Formula & Space group & Case & Functional & Remark & Result \\
\hline
BAs & F-43m & Au on B's site at the B core of the 30° Shockley partial, Burgers vector 1/6⟨112⟩, line along ⟨110⟩, glide plane (111), core structure: glide set, with its core atoms paired along the line, one defect per 13.5 Å of line & DFT (r2SCAN) & this method missed its lab check in Si & binding energy to the dislocation (positive if they attract, charge +1) 1.98 eV; binding energy to the dislocation (positive if they attract, charge 0) 1.99 eV \\
amorphous Ga-Zn oxide (Ga:Zn = 2:1) & - & defect-free, quenched sample 7 & HSE06 ΔSCF on r2SCAN geometries & such values missed their lab check; a learned potential made the glass & change in the mean binding-energy difference O 1s less Ga 2p (relative to crystalline β-Ga2O3) -0.07 eV; change in the mean binding-energy difference O 1s less Zn 2p (relative to crystalline ZnO) 0.12 eV \\